Calculations on stannite CuZn₂GaSe₄(102) with DFT (r2SCAN) yield a surface formation energy of 0.45 J/m^2. With DFT (r2SCAN), we obtain for BaAu(001) (Pnma) a surface formation energy of 0.47 J/m^2. With r2SCAN+U, we obtain for CaNi(SO₄)₂(112̄) (C2/m) a surface formation energy of 0.52 J/m^2. Calculations on Pb₁₅CrS₄₈(100) (Cm) with r2SCAN+rVV10 (remark: may be polar) yield a surface formation energy of 0.31 J/m^2.